1. 2H-aluminum nitride, +1% isotropic strain within the (0001) plane: GW (G0W0@PBEsol) calculated energy gap 5.73 eV; vs measured: unstrained AlN (wurtzite, P63mc): band gap = 6.2 eV (300 K, direct)